Computed values

PBEsol gives W2SiGe (space group Cmmm) a lowest q = 0 optical phonon frequency ν_opt (minus sign if imaginary) of -145.0 cm-1.
PBEsol gives Ir3ZnGa2 (space group P4/mmm) a mean atomic volume of 13.6 Å3/atom.
MACE-MPA-0 (machine-learned potential) predicts that BaCu2P2 (space group I4/mmm) has a formation enthalpy of -0.52 eV atom⁻¹.
r2SCAN predicts that Th3P4-type Hf3N4 (ε = +3% along [110], all other strain components zero) (remark: without LO-TO splitting) has a top zone-centre optical mode of 695 cm-1.
PBEsol predicts that CdZn3SeTe3 (space group R3m) (at 8 GPa) has a lowest q = 0 optical phonon frequency ν_opt (minus sign if imaginary) of 17.67 cm-1.
Experiment gives CoFe (CuZn type, Pm-3m) an ordered moment of 3 μB (for Fe, ordered state). r2SCAN+rVV10 predicts that L10 CoFe (space group P4/mmm) has a D(E) averaged from about 0.4 eV below to about 0.4 eV above E_F of 0.997 states/eV per atom, a spin polarisation near the Fermi level of -21.22 % and a largest local magnetic moment (spin contribution) of 2.996 μB.
r2SCAN gives WRhCu2 (space group P4/mmm) a mean atomic volume of 13.3 Å3/atom.
HSE06 predicts that MgAu2SiTe4 (space group I-42m) has a volumetric mass density of 6.498 g/cc, a mean distance to the closest neighbouring atom of 2.627 Å, a lattice constant a of 6.312 Å, a unit cell dimension c of 12.28 Å and an average of the 4 shortest interatomic distances from the Au site of 2.733 Å.
r2SCAN predicts that Mg2Cd2S3Te (space group R3m) (remark: without LO-TO splitting) has a top zone-centre optical mode of 377 cm-1.
PBEsol gives InCuHfSe3 (space group Cmcm) (remark: without LO-TO splitting) a top zone-centre optical mode of 213 cm-1.
HSE06+D3(BJ) gives BiAsSe2Te (space group P2_1/m) (at 3 GPa) a calculated energy gap of 0.36 eV.
PET-MAD-S 1.6 (machine-learned potential) predicts that CaV2O6 (space group C2/m) (-1.5% (001) biaxial strain) has an energy relative to the unstrained structure of 1.883 meV per atom and a mean in-plane stress σ_∥ (positive = tensile) of -1.311 GPa.